Calculations on the reaction Mo(CH2CHCH2)Cp(CO)2* + O* → MoCp(CO)2* + CH2CH(CH2)O* on Mo(110) with harmonic transition-state theory on rev-vdW-DF2 (remark: this method missed its lab check on barriers; only an estimate, as no saddle converged) yield a log10 of the forward rate constant in site⁻¹ s⁻¹ at 200 °C and unit coverages of -0.8, a log10 of the forward rate constant in site⁻¹ s⁻¹ at 300 °C and unit coverages of 1.8, a log10 of the forward rate constant in site⁻¹ s⁻¹ at 400 °C and unit coverages of 3.6 and a common logarithm of the rate constant of the back reaction in s⁻¹ per site, at 300 °C and unit coverages of 6.8. Calculations on the gas-phase dissociative electron attachment e⁻ + SiMe3(tBu) → SiMe2(tBu) + CH3⁻ with B2GP-PLYP-D3(BJ)//ωB97X-D3(BJ) (remark: not checked against measurements) yield a reaction threshold energy from thermochemistry at 0 K of 3.89 eV. Calculations on interstitial H near the interface of pseudomorphic Al0.25Ga0.75N on GaN(0001) (2.5 Å into the Al0.25Ga0.75N from interface 1, the Ga face, (0001), of GaN against Al0.25Ga0.75N, bonded to 1 Ga + 1 N at charge +1, bonded to 1 Al + 2 Ga at charge -1) with hybrid DFT (HSE06) (remark: one site in one model; a metastable level; this method missed its lab check) yield a trap energy ET − Ev in GaN band-edge reference, vertical transition 0 → -1 of 3.10 eV, an ionic relaxation energy in charge state -1 after a vertical transition from charge state 0 of 1.14 eV, a trap energy ET − Ev in GaN band-edge reference, vertical transition -1 → 0 of 1.00 eV, an ionic relaxation energy in charge state 0 after a vertical transition from charge state -1 of 0.96 eV and an offset ΔQ of the potential energy minima in the configuration coordinate diagram, 0/-1 of 2.0 amu^½ Å. Calculations on an O atom (bonded to 2 In and 1 Ga; 3.20 Å from the defect) at an O vacancy holding one H (charge +1; as H on metal; the missing O was bonded to 3 In; nearest metals In at 2.0 Å, In at 2.2 Å, In at 2.3 Å, Ga at 3.2 Å and Zn at 3.6 Å) in low-density a-InGaZnO₄ (ρ = 4.75 g/cm³) with HSE06 on r²SCAN geometries (remark: such values missed their lab check; a learned potential made the glass) yield a C_Q(¹⁷O) of 4.80 MHz. Calculations on gaseous In(O2CH)⁻ (doublet, anion of: (formato)indium) with ωB97X-D3(BJ) yield a ZPE of 0.602 eV, a harmonic frequency of the softest vibrational mode of 80 cm⁻¹ and a largest harmonic wavenumber of 2885 cm⁻¹. Calculations on the (10-10) surface of Ni2Al3 (space group P-3m1) (outer planes as cut: AlNi/Al/AlNi/AlNi at depths of 0.0/1.2/2.3/3.5 Å, axes: 4.0 × 4.0 × 4.9 Å) with RPBE//rev-vdW-DF2 (remark: not checked against measurements) yield a work function Φ of 4.48 eV. With PBE0-D3(BJ)//ωB97X-D3(BJ), we obtain for the reaction CF₂Cl₂(g) → CF₂Cl(g) + Cl(g) (remark: not checked against measurements) a bond dissociation energy (BDE) at 0 K of 3.36 eV. Calculations on the surface reaction hfac(ads) + CH₃OH(ads) → Hhfac(ads) + CH₃O(ads) on Ir(111) (Hhfac: hexafluoroacetylacetone (enol), hfac: hexafluoroacetylacetonate) with rev-vdW-DF2 (remark: this method missed its lab check; a lower minimum lies just before the saddle; the top lies below the separated reactants or products) yield an activation barrier with respect to the separately adsorbed reactants of 0.01 eV. Calculations on a Ga atom (bonded to 5 O; to 4 O without the defect; 2.37 Å from the defect) at interstitial H (charge +1; as a hydroxyl; nearest metals Ga at 2.4 Å, In at 2.4 Å, Ga at 2.6 Å, Ga at 2.6 Å and In at 2.8 Å) in amorphous oxide of In and Ga in the atomic ratio 2:1 with LAK on r²SCAN geometries (remark: such values missed their lab check; a learned potential made the glass; includes a lasting rearrangement of the glass) yield a gallium-71 quadrupolar coupling C_Q of -27.4 MHz. With DFT (r2SCAN), we obtain for C substituting for Si at the coincidence interface of Si-terminated CoSi2(111) with Ru(0001) (substituting on the most open Si site, one solute atom per 0.86 nm², matched at 7:13 surface cells, rotated by 5.2°, Ru strained by 2% and 2%) (remark: not checked against measurements; an idealized interface, with no sites tried inside the Ru) a segregation energy relative to a substitutional site in bulk CoSi₂ (negative = favorable segregation) of 0.22 eV. With r²SCAN+rVV10 on r²SCAN geometries, we obtain for one impact of a neutral 35 eV Ar atom on Si(100)-2×1 fully covered by Cl-Si-Si-Cl dimers (incident along the normal, aimed at a point 0.1 Å from the middle of the widest gap between the top atoms, on a line that passes 1.90 Å from Si 1.2 Å below the top and 0.15 Å from Si 2.5 Å below the top, slab at 0 K, at the moment of the greatest force on the projectile) (remark: not checked against measurements; one trajectory, not a mean) a potential energy relative to the slab at rest and the projectile at infinity of 18.04 eV. With PBEsol ΔSCF on r²SCAN+rVV10 geometries, we obtain for a C atom (in C9H15Pt; bonded to 3 H and Pt; one of 3 alike) of the adsorbed product of the step Pt(MeCp)Me3 → C9H15Pt* + H* (Pt(MeCp)Me3 dissociates at a C-H bond of the ring's methyl) on clean Ru(0001) (0.99 nm⁻² coverage) (remark: not checked against measurements; the product may have lower forms; a charge-transfer final state, so the main line may lie higher) a C 1s binding energy plus the adsorbate-free surface's work function, minus the 1s binding energy of C bonded to 3 H and Pt in gas-phase Pt(MeCp)Me3 of 0.21 eV. With HSE06 (partly with r²SCAN force constants) + T-matrix and Boltzmann transport, we obtain for substitutional Cd in germanium (Ge) (defect charge -2, concentration 1e20 cm⁻³, carrier-phonon scattering not included) (remark: the same calculation in r2SCAN missed its lab check on dopants that give free carriers) a lattice thermal conductivity at 300 K with defect scattering from the mass difference only of 60.0 W/m·K and a κL (300 K, defect IFC perturbation only) of 42.9 W/m·K. Calculations on the Se–Ag pair (neutral atoms, isolated) (lowest-energy electronic solution found) with scalar-relativistic r²SCAN yield an E_HOMO at R = 0.3 Å of -3.61 eV, an E_HOMO at R = 0.35 Å of -2.28 eV, an E_HOMO at R = 0.4 Å of -4.06 eV, an E_HOMO at R = 0.45 Å of -2.08 eV, an E_HOMO at R = 0.5 Å of -2.27 eV and an E_HOMO at R = 0.6 Å of -2.31 eV. With ωB97X-D3(BJ), we obtain for gaseous SeI3 (name: selenium triiodide) a minimum center–ligand bond length r(Se–I) of 2.473 Å, a longest Se(center)–I(ligand) distance of 2.629 Å, a narrowest I–Se–I angle of 99 degrees and a maximum I-Se-I angle of 138 degrees. Calculations on anion fragmentation (SiCl₃(OCH₂CF₃)⁻ → SiCl₃ + OCH₂CF₃⁻, gas phase) with ωB97M-V//ωB97X-D3(BJ) (remark: not checked against measurements) yield a dissociation energy D_0 of 3.26 eV.